Calculated properties

[RPBE] 1T-CrTe2 in P-3m1, sheet, 2 layers: electronic DOS in a window of about ±0.2 eV centered on the Fermi energy = 0.574 states/eV per atom, spin polarization around the Fermi energy = 47.58 %, maximum atom-resolved spin moment = 2.594 μB
[r2SCAN meta-GGA] rhombohedral Re₃MoS₄Te₄ in R3m, Br substitutional on S (next to 3 Re), sublattice concentration 1/8: lattice parameter a = 7.174 Å, unit-cell parameter c = 17.78 Å, avg. dopant–NN distance (3 neighbors) = 2.518 Å, relative change in volume per atom = 0.589 %
[r2SCAN meta-GGA] stishovite (silicon(IV) oxide) in P4₂/mnm, (110)-oriented surface, 8.9 Å thick film: CBM depth below vacuum = 3.6 eV; vs observed: SiO2 (amorphous): electron affinity = 0.9 eV (300 K, approximate)
[DFT (PBEsol)] FeNiB2 in Amm2, (010) surface, 4.3 Å film: mean nearest-neighbor separation = 1.925 Å, z_max − z_min of the slab's atomic positions = 2.852 Å, shortest interatomic contact = 1.763 Å
[HSE06@PBE] monoclinic Ga₃InP₂As₂ in Cm, (010)-oriented surface, 10.0 Å thick film: computed smallest valence-to-conduction band gap at the same k-point = 1.792 eV
[rev-vdW-DF2] tetragonal YTiGe (yttrium titanium germanide) in P4/nmm, neutral Y self-interstitial, 24-atom supercell, referenced to the pure elements (remark: doubtful: it includes the strain energy of another functional's geometry): formation energy = 3.7 eV
[DFT (PBE)] niccolite (nickel monoarsenide), (11-20)-oriented surface, 9.1 Å thick film: electronic DOS in a window of about ±0.4 eV centered on the Fermi energy = 0.579 states/eV per atom
[SevenNet-0 (machine-learned potential)] orthorhombic SnSiO₄ in Cmmm: ΔHf = -2.0 eV per atom
[WC] orthorhombic WVO₄ (tungsten vanadium oxide) in Cmmm: electronic DOS in a window of about ±0.2 eV centered on the Fermi energy = 0.459 states/eV per atom, spin polarization around the Fermi energy = 56.57 %, maximum atom-resolved spin moment = 1.637 μB
[r2SCAN meta-GGA] SnGe4Si in P3m1, neutral Ge-on-Si antisite, 24-atom cell, from the pure elements: formation energy = -0.1 eV
[DFT (PBEsol)] FeCoNi in I4mm, (110) surface, 3.5 Å film: vacuum work function = 4.7 eV
[PET-OMat-S (machine-learned potential)] monoclinic Ga₅InP₃As₃ in Pm: ΔHf = -0.3 eV per atom
[PBE+D3(BJ)] monoclinic FeCoO₄ (iron cobalt oxide) in P2/m: ΔHf = -1.0 eV per atom
[WC] tetragonal PbTiO3 in P4mm, H substituting for O (next to 1 Ti), 16.7% H (remark: doubtful: the moment doesn't fit the electron count, so bands are partly filled on this k-mesh): total spin moment ms of the cell = 0.568 μB, maximum atom-resolved spin moment = 0.239 μB
[revTPSS] GaIn₃Se₃S, 2D slab (remark: doubtful): VBM depth below vacuum = 6.0 eV
[PET-OMAD-S (machine-learned potential)] Na in Im-3m: bulk modulus B = 8 GPa; vs observed: bulk modulus = 6.2 GPa (298 K)